In4Pd3RhSr2 [P-4m2] was studied in r²SCAN, where its reflectance at 450 nm equals 54 %, its reflectance at 550 nm equals 65 %, its reflectance at 633 nm equals 70 % and its reflectance at 650 nm equals 71 %.
BaIrPdGe2 [I-4m2] was studied in r²SCAN, where its reflectance at 450 nm equals 37 %, its reflectance at 550 nm equals 48 %, its reflectance at 633 nm equals 54 % and its reflectance at 650 nm equals 57 %.
Within r²SCAN, Al2GaLa [Cmcm] is found to have a reflectance at 450 nm of 61 %, a reflectance at 550 nm of 63 %, a reflectance at 633 nm of 65 % and a reflectance at 650 nm of 65 %.
Within r²SCAN, Mo5NiV6 [Immm] is found to have a reflectance at 450 nm of 58 %, a reflectance at 550 nm of 61 %, a reflectance at 633 nm of 65 % and a reflectance at 650 nm of 66 %.